compound, space group, theory, result
orthorhombic RaBeH₄, "Ama2, No. 40", DFT-r2SCAN, field gradient Vzz (Ra) -25.5 ×10²¹ V/m²; field gradient's asymmetry (Ra) 0.23; field gradient Vzz (Be) 0.114 ×10²¹ V/m²; field gradient's asymmetry (Be) 0.09; quadrupole coupling size (Be) 0.146 MHz; highest NQR line (Be) 0.073 MHz
trigonal Cs₃Rb(SeO₃)₂, "P3̄m1, No. 164", r2SCAN+rVV10, field gradient Vzz (O) 13.5 ×10²¹ V/m²; field gradient's asymmetry (O) 0.10; quadrupole coupling size (O) 8.33 MHz; highest NQR line (O) 2.49 MHz
tetragonal Sr₂Pd₃AuGe₄, "P4̄m2, No. 115", DFT-r2SCAN, field gradient Vzz (Sr) 1.02 ×10²¹ V/m²; field gradient's asymmetry (Sr) 0.19; quadrupole coupling size (Sr) 7.55 MHz; highest NQR line (Sr) 1.25 MHz
C16H16Ag2F6N2O6S4, P-1, r2SCAN+rVV10, field gradient Vzz (Ag) -14.4 ×10²¹ V/m²; field gradient's asymmetry (Ag) 0.17; field gradient Vzz (N) -6.54 ×10²¹ V/m²; field gradient's asymmetry (N) 0.07; quadrupole coupling size (N) 3.23 MHz; highest NQR line (N) 2.48 MHz
orthorhombic YPdZn, "Cmcm, No. 63", DFT-r2SCAN, field gradient Vzz (Zn) 5.13 ×10²¹ V/m²; field gradient's asymmetry (Zn) 0.78; quadrupole coupling size (Zn) 15.1 MHz; highest NQR line (Zn) 4.15 MHz
monoclinic Na₂CeSnBr₈, "P2/m, No. 10", r2SCAN+rVV10, field gradient Vzz (Na) 0.55 ×10²¹ V/m²; field gradient's asymmetry (Na) 0.32; quadrupole coupling size (Na) 1.39 MHz; highest NQR line (Na) 0.704 MHz; field gradient Vzz (Sn) -8.99 ×10²¹ V/m²; field gradient's asymmetry (Sn) 0.19
trigonal CsLiZrCl₆, "P3̄1c, No. 163", r2SCAN+rVV10, field gradient Vzz (Cs) -6.89 ×10²¹ V/m²; field gradient's asymmetry (Cs) 0.00; quadrupole coupling size (Cs) 0.571 MHz; highest NQR line (Cs) 0.122 MHz; field gradient Vzz (Li) -0.006 ×10²¹ V/m²; field gradient's asymmetry (Li) 0.00
Ac2FeInO6, C2/m, r2SCAN+U, field gradient Vzz (Fe) -0.96 ×10²¹ V/m²; field gradient's asymmetry (Fe) 0.42; field gradient Vzz (In) -1.76 ×10²¹ V/m²; field gradient's asymmetry (In) 0.52; quadrupole coupling size (In) 32.8 MHz; highest NQR line (In) 5.34 MHz
monoclinic K₅NaBr₆, "C2/m, No. 12", r2SCAN+rVV10, field gradient Vzz (Na) -0.038 ×10²¹ V/m²; field gradient's asymmetry (Na) 0.22; quadrupole coupling size (Na) 0.095 MHz; highest NQR line (Na) 0.048 MHz
orthorhombic Zr₂Ag₂Al, "Cmmm, No. 65", DFT-r2SCAN, field gradient Vzz (Al) -2.55 ×10²¹ V/m²; field gradient's asymmetry (Al) 0.04; quadrupole coupling size (Al) 9.05 MHz; highest NQR line (Al) 2.72 MHz
triclinic Mn(O₂)F₄, "P1̄, No. 2", r2SCAN+rVV10, field gradient Vzz (Mn) -12.3 ×10²¹ V/m²; field gradient's asymmetry (Mn) 0.26; quadrupole coupling size (Mn) 98.3 MHz; highest NQR line (Mn) 29.1 MHz; field gradient Vzz (O) 11.4 ×10²¹ V/m²; field gradient's asymmetry (O) 0.78
Sc4GeAsSe2, P2/m, DFT-r2SCAN, field gradient Vzz (As) 0.39 ×10²¹ V/m²; field gradient's asymmetry (As) 0.45; quadrupole coupling size (As) 2.91 MHz; highest NQR line (As) 1.50 MHz